Compound	System	Method	Remark	Isotropic ⁶⁹Ga hyperfine coupling a [MHz]	Axial ⁶⁹Ga hyperfine coupling b (A∥ = a + 2b) [MHz]
GaN	Sc_Ga–V_Ga complex, charge -2, spin 1/2, about C1 symmetry, nucleus: Ga with 4 N at 1.92 to 1.95 Å, 1.93 Å from the atom with the most spin	DD-PBE0 on HSE06 geometries	the isotropic part lacks core polarization	-92.4	3.16